| compound | case | functional | remark | result |
|---|---|---|---|---|
| O at a subsurface interstitial site of Si-terminated IrSi(011) | axes b < a < c, weakest-bound atom of a 10.2 O atoms/nm² adlayer (8 per cell), rest left on the surface, most stable site 2.15–4.3 Å below the surface | rev-vdW-DF2 | the layer reconstructs the surface, and other reconstructions may be lower | maximum displacement d_max of any host atom in response to all O in the supercell 3.18 Å; host-lattice strain energy per cell due to all O atoms 11.45 eV |
| atomic F on the Ni-terminated δ-Ni2Si(100) surface | axes b < a < c, 1.9 F atoms/nm², most stable site | rev-vdW-DF2 | - | max. host atom displacement 0.17 Å; lattice distortion energy of the host 0.13 eV |
| P at the transition state for diffusion into the Si-terminated tetragonal WSi2(112) surface | 1.2 P/nm², most stable surface site ↔ most stable subsurface site within the top 2.15 Å | rev-vdW-DF2 | the saddle leads to a state with a displaced host atom | max. host atom displacement 1.07 Å; lattice distortion energy of the host 4.83 eV |
| saddle point for H migration into the Co/Si-terminated (110) surface of CoSi2 | weakest-bound H_ads of 8 per cell (9.9 atoms nm⁻²), between its minimum-energy sites on the surface and in the first 2.15 Å below, coadsorbates staying on the surface | rev-vdW-DF2 | the saddle leads to a state with another adatom moved | maximum displacement d_max of any host atom in response to all H in the supercell 0.38 Å; host-lattice strain energy per cell due to all H atoms 0.55 eV |
| activated complex for fluorine diffusion into the aluminum-terminated (110) face of Al3Ti | 5.7 atoms of F per nm² adsorbed (4 per cell), weakest-bound atom between its most favourable site at most 2.15 Å below the surface and its most favourable site 2.15–5 Å below, the others remaining on the surface | rev-vdW-DF2 | - | maximum displacement d_max of any host atom in response to all F in the supercell 0.45 Å; host-lattice strain energy per cell due to all F atoms 1.53 eV |
| F at a subsurface interstitial site of Sc-terminated ScSi(010) | c < a < b setting, F coverage 1.7 nm⁻², lowest-energy site at depth ≤ 2.15 Å | rev-vdW-DF2 | run without spin, though it may be magnetic; metastable, as a structure with a displaced host atom lies lower | max. host atom displacement 0.49 Å; lattice distortion energy of the host 1.28 eV |
| H adatom on the Si-terminated TaSi2(10-12) surface | hydrogen overlayer of 9.8 atoms/nm² (10 per cell), most loosely bound atom at its most stable binding site, others left adsorbed | rev-vdW-DF2 | metastable, as a structure with another adatom moved lies lower | maximum displacement d_max of any host atom in response to all H in the supercell 0.22 Å; host-lattice strain energy per cell due to all H atoms 0.97 eV |